{"compound": "LaV0.5Pd0.5O3", "space_group": "Pnma", "system": "random alloy", "method": "r2SCAN+U", "avg. NN spacing (V–O) [Å]": 1.90, "avg. NN spacing (Pd–O) [Å]": 2.06}
{"compound": "Pb0.857Cd0.143Te", "space_group": "#225", "system": "randomly mixed alloy", "method": "r2SCAN+rVV10", "avg. NN spacing (Pb–Te) [Å]": 3.24, "avg. NN spacing (Cd–Te) [Å]": 3.09}
{"compound": "Au0.746Ag0.254", "space_group": "Fm-3m", "system": "random alloy", "method": "DFT-r2SCAN", "average Au–Au nearest-neighbor distance [Å]": 2.91, "avg. NN spacing (Au–Ag) [Å]": 2.91, "average Ag–Ag nearest-neighbor distance [Å]": 2.91}
{"compound": "Cu2Zn0.75Fe0.25SnS4", "space_group": "I-42m", "system": "random alloy", "method": "DFT-r2SCAN", "avg. NN spacing (Zn–S) [Å]": 2.35, "avg. NN spacing (Fe–S) [Å]": 2.32}
{"compound": "Ni2.25Pd0.75B", "space_group": "#62", "system": "randomly mixed alloy", "method": "DFT-r2SCAN", "avg. NN spacing (Ni–B) [Å]": 2.03, "avg. NN spacing (Pd–B) [Å]": 2.16}
{"compound": "MoSe1.5Te0.5", "space_group": "#194", "system": "randomly mixed alloy", "method": "r2SCAN+rVV10", "avg. NN spacing (Mo–Se) [Å]": 2.53, "avg. NN spacing (Mo–Te) [Å]": 2.71}
{"compound": "V0.5Lu0.5B2", "space_group": "#191", "system": "randomly mixed alloy", "method": "DFT-r2SCAN", "avg. NN spacing (V–B) [Å]": 2.42, "avg. NN spacing (Lu–B) [Å]": 2.50}
{"compound": "ZnMgPN3", "space_group": "#36", "system": "randomly mixed alloy", "method": "DFT-r2SCAN", "avg. NN spacing (Zn–N) [Å]": 2.05, "avg. NN spacing (Mg–N) [Å]": 2.08}
{"compound": "Hf0.762Cr0.238Se2", "space_group": "#164", "system": "randomly mixed alloy", "method": "r2SCAN+rVV10", "avg. NN spacing (Hf–Se) [Å]": 2.66, "avg. NN spacing (Cr–Se) [Å]": 2.56}
{"compound": "YV0.5P0.5O4", "space_group": "#141", "system": "randomly mixed alloy", "method": "DFT-r2SCAN", "avg. NN spacing (V–O) [Å]": 1.70, "avg. NN spacing (P–O) [Å]": 1.55}
{"compound": "Cu0.125Ag0.875GaSe2", "space_group": "#122", "system": "randomly mixed alloy", "method": "DFT-r2SCAN", "avg. NN spacing (Cu–Se) [Å]": 2.46, "avg. NN spacing (Ag–Se) [Å]": 2.64}
{"compound": "V0.5Sb1.5O5", "space_group": "#15", "system": "randomly mixed alloy", "method": "DFT-r2SCAN", "avg. NN spacing (V–O) [Å]": 1.93, "avg. NN spacing (Sb–O) [Å]": 1.99}